Calculated properties

HSE06 on r2SCAN geometries predicts that an O atom (bonded to 3 Ga; 2.60 Å from the defect) at interstitial H (charge -1; as a hydroxyl; nearest metals Zn at 2.5 Å, Ga at 2.6 Å, In at 2.7 Å, Zn at 2.8 Å and Ga at 3.0 Å) in InGaZnO4 (amorphous, low density, 5.53 g/cm³) (remark: such values missed their lab check; a learned potential made the glass; the structure isn't a minimum in HSE06; metals trap two of the electrons, and in HSE06 such forms are almost never as stable as charge +1; includes a lasting rearrangement of the glass) has a C_Q(¹⁷O) of 4.73 MHz.